DFT (PBEsol) run on Hg7Se5Te2 in No. 160 finished: volume = 30.6 Å³/atom